DFT-PBEsol run on polar Pca2₁ phase of ZrO₂ with 6.25 cat.% Ga and compensating vacancies on 1.56% of O sites, film orientation (001), biaxial strain -2%, alloy model: one Zr₃₀Ga₂O₆₃ SQS, domain state: single, tensor axes: 1 = long axis, 3 = P direction from the fluorite reference (remark: not checked against measurements) finished: piezoelectric modulus e31 = 0.21 C m⁻², piezoelectric modulus e32 = -1.89 C m⁻², piezoelectric modulus e15 = 0.08 C m⁻², piezoelectric modulus e24 = 1.13 C m⁻²
r2SCAN+rVV10 run on polar Pca2₁ phase of Hf₀.₅Zr₀.₅O₂ with 12.5 cat.% In and compensating vacancies on 3.12% of O sites, fully relaxed, one Hf₁₄Zr₁₄In₄O₆₂ special quasirandom structure (SQS), single-domain, x_1 along the long axis and x_3 along P, with P referenced to fluorite (remark: not checked against measurements) finished: piezoelectric modulus e31 = 0.09 C m⁻², piezoelectric modulus e32 = -1.46 C m⁻², piezoelectric modulus e15 = 0.13 C m⁻², piezoelectric modulus e24 = 0.72 C m⁻²
r2SCAN+rVV10 run on charge-compensated Gd/Si co-doped polar orthorhombic HfO₂ (Pca2_1) with Gd on 12.5% and Si on 6.25% of cation sites and vacancies on 3.12% of O sites, fully relaxed, one Hf₂₆Gd₄Si₂O₆₂ special quasirandom structure (SQS), single-domain, x_1 along the long axis and x_3 along P, with P referenced to fluorite (remark: not checked against measurements; the polar phase is strongly distorted) finished: piezoelectric modulus e31 = -5.61 C m⁻², piezoelectric modulus e32 = -4.20 C m⁻², piezoelectric modulus e15 = -0.08 C m⁻², piezoelectric modulus e24 = 0.60 C m⁻²
DFT (LDA) run on polar Pca2₁ phase of HfO₂ with 12.5 cat.% Y and compensating vacancies on 3.12% of O sites, film orientation (111), biaxial strain +2%, alloy model: one Hf₂₈Y₄O₆₂ SQS, domain state: single, tensor axes: 1 = long axis, 3 = P direction from the fluorite reference (remark: not checked against measurements; the polar phase is strongly distorted) finished: piezoelectric modulus e31 = -0.41 C m⁻², piezoelectric modulus e32 = -1.08 C m⁻², piezoelectric modulus e15 = 0.18 C m⁻², piezoelectric modulus e24 = 0.97 C m⁻²